Li2TaBiO6 [R3], +1.5% biaxial strain in the (0001) plane, other dimensions held by MS1 → strain energy 3.366 meV per atom, average in-plane normal stress (+ tensile, − compressive) 3.842 GPa
LuTi2Al2Ga2 [No. 44] by r2SCAN+SOC → formation energy -0.53 eV atom⁻¹
Zr4PdAu [No. 97] by DFT-LDA → density of states within about 0.2 eV of the Fermi energy 1.094 states/eV per atom, shear modulus (VRH average) 32.30 GPa, aggregate Young's modulus Y (VRH) 90.42 GPa, stiffness matrix element C11 204.4 GPa, stiffness matrix element C12 136.3 GPa, stiffness matrix element C13 108.5 GPa
AgScSnO4 [No. 82] by WC (remark: without LO-TO splitting) → maximum zone-center phonon frequency (no LO-TO splitting) 712 1/cm
SnHfO3 [No. 160], biaxially strained by -1.5% in the (0001) plane by r2SCAN meta-GGA → unit cell dimension a 5.780 Å, lattice parameter c 7.341 Å, density 8.096 g/cm^3, average nearest-neighbor distance ⟨d_NN⟩ 2.048 Å, smallest first-neighbour distance of tin 2.214 Å, longest Sn bond length in the first coordination shell 2.214 Å
NiAu2Zn [Pmmm] by vdW-DF2 → V/N 17.1 Å³ per atom
stannite Ag2CdGeSe4 by r2SCAN meta-GGA → calculated minimum direct band gap 0.259 eV
GeSi3O8 [Pmmm] by r2SCAN meta-GGA → formation energy -2.63 eV atom⁻¹
SiO2 [No. 72], biaxially strained by -1.2% in the (010) plane by PET-OMat-S (machine-learned potential) → strain energy 0.966 meV per atom, average in-plane normal stress (+ tensile, − compressive) -0.951 GPa
NiSi2 [Fm-3m], +1% biaxial strain in the (001) plane by GFN1-xTB (tight binding) → strain energy -0.251 meV per atom, average in-plane normal stress (+ tensile, − compressive) -0.068 GPa
SrNi2Al9 [No. 191] by WC → density of states within about 0.4 eV of the Fermi energy 0.349 states/eV per atom
TiNb2Cr [P4/mmm] by WC → V/N 15.7 Å³ per atom